Simulation summary

At the r²SCAN level, Ba2EuReO6 in I4/m shows a nearest neighbours (Re–O) of 1.94 Å, a nearest neighbours (Eu–O) of 2.33 Å and a nearest neighbours (Ba–O) of 2.83 Å.
According to r2SCAN+rVV10, IrAsS4 in C2/m, monoclinic has an electron mass (at 3° from the normal to the bc plane) of 1.1 m_e and an electron mass (across that direction) of 0.18 m_e.
At the r²SCAN level, ZrTaAg in P4/nmm shows a nearest neighbours (Ag–Ag) of 2.84 Å, a nearest neighbours (Ta–Ta) of 2.84 Å and a nearest neighbours (Zr–Ag) of 2.94 Å.
According to r2SCAN+U, MgNi2O4 in C2/m, monoclinic has an elastic constant (C11) of 298 GPa, an elastic constant (C12) of 139 GPa, an elastic constant (C13) of 110 GPa, an elastic constant (C22) of 278 GPa, an elastic constant (C23) of 121 GPa and an elastic constant (C33) of 314 GPa.
According to r²SCAN, LaPtSiN in P4/nmm has an elastic constant (C11) of 206 GPa, an elastic constant (C12) of 104 GPa, an elastic constant (C13) of 122 GPa, an elastic constant (C33) of 318 GPa, an elastic constant (C44) of 80.9 GPa and an elastic constant (C66) of 39.8 GPa.
According to r²SCAN, ScMgNiGa in F-43m, cubic has a volume of 16.2 Å³/atom.
According to r²SCAN, Hf9W4Se in P63/mmc, hexagonal has a calculated band gap with spin-orbit coupling of 0.00 eV.
At the r²SCAN level, ordered Ba0.5Sr0.5AmO3 in P21/m, monoclinic shows a mean Bader charge (Ba) of 1.56 e, a mean Bader charge (Sr) of 1.62 e, a mean Bader charge (Am) of 2.28 e and a mean Bader charge (O) of -1.29 e.
At the r²SCAN level, CuAg2In2 in C2/c, monoclinic shows a width of hyperbolic range of 0.00 eV and a mean interband ε2 from 800 to 2500 nm of 65.
According to r2SCAN+U, TiTaVO6 in P42nm has a gap slope with pressure of -7.9 meV/GPa, a calculated gap slope with log volume of 1.83 eV, a calculated least direct gap slope with log volume of 1.75 eV, a log moment slope with log volume of 0.23 and a hydrostatic bulk modulus of 233 GPa.
According to r²SCAN, Pt5AgSi in P4/mmm, tetragonal has a shear modulus of 61.6 GPa, a Young's modulus of 169 GPa, a Poisson ratio of 0.37, a density of 16.9 g/cm³, a hydrostatic bulk modulus of 217 GPa and a universal anisotropy index of 0.86.
At the r²SCAN level, Ta4CuGe in I422 shows a mean Bader charge (Ta) of 0.64 e, a mean Bader charge (Cu) of -1.19 e and a mean Bader charge (Ge) of -1.38 e.
According to r2SCAN+rVV10, ordered Cs0.5K0.5HgSb0.5As0.5 in P3m1, trigonal has a states at Fermi level with spin-orbit coupling of 0.12 per eV per atom.
According to r²SCAN, MgHfAs2 in R-3m, rhombohedral has a states at the Fermi level per eV per atom of its element (Hf 5d) of 0.25, a states at the Fermi level per eV per atom of its element (As 4s) of 0.001 and a states at the Fermi level per eV per atom of its element (As 4p) of 0.14.
At the r²SCAN level, Ca2RhIrZn in Imm2 shows an elastic constant (C44) of 26.4 GPa, an elastic constant (C55) of 49.8 GPa and an elastic constant (C66) of 32.9 GPa.
At the r2SCAN shifted to the HSE06 gap + SOC level, K3Bi2(PO4)3 in C2/c, monoclinic shows an onset of direct absorption at 1 per μm of 4.55 eV, a calculated onset above band gap of 0.01 eV, an onset of direct absorption at 10 per μm of 4.79 eV, a direct absorption at 589 nm of 0.00 per μm and an efficiency of an ideal solar cell 0.5 μm thick by direct absorption of 0.0 %.
At the r²SCAN level, Pt3In2Sb in Cmcm shows an interband ε2 (3 eV) of 11 and an interband ε2 (5 eV) of 7.5.
According to r²SCAN, Hf5O2N5 in Cm, monoclinic has an interband ε2 (3 eV) of 1.3 and an interband ε2 (5 eV) of 6.4.
According to r2SCAN+rVV10 shifted to the HSE06 gap, Sr4GeBr4 in C2/m, monoclinic has a refractive index at long wavelengths of 2.35, an electronic permittivity of 5.52, a refractive index at 589 nm of 2.82, a birefringence at long wavelengths of 0.199, a birefringence at 589 nm of 0.224 and an onset of direct absorption at 1 per μm of 0.96 eV.
At the r²SCAN level, La2Au4Zn3Al in P-4m2, tetragonal shows a reflectance (450 nm) of 60 %, a reflectance (550 nm) of 59 %, a reflectance (633 nm) of 65 % and a reflectance (650 nm) of 66 %.
At the r²SCAN level, Y2NiZnSi2 in Pmm2 shows a width of hyperbolic range of 0.00 eV and a mean interband ε2 from 800 to 2500 nm of 29.
At the r2SCAN+rVV10 shifted to the HSE06 gap level, Ba4PNI2 in P2/m, monoclinic shows a refractive index at 589 nm (along c) of 2.58, a refractive index at 589 nm (along b) of 2.64 and a refractive index at 589 nm (perpendicular to the bc plane) of 2.64.
According to r2SCAN+rVV10 shifted to the HSE06 gap, C14H12CdN6O6 in P21/c, monoclinic has a refractive index at 589 nm (at 4° from c) of 1.77, a refractive index at 589 nm (along b) of 1.91 and a refractive index at 589 nm (nearly perpendicular to the bc plane) of 2.12.
According to r2SCAN shifted to the HSE06 gap, Sr2Zn(OH)6 in P21/c, monoclinic has a refractive index at long wavelengths of 1.67, an electronic permittivity of 2.80, a refractive index at 589 nm of 1.69, a birefringence at long wavelengths of 0.009, a birefringence at 589 nm of 0.009 and a Abbe number of 62.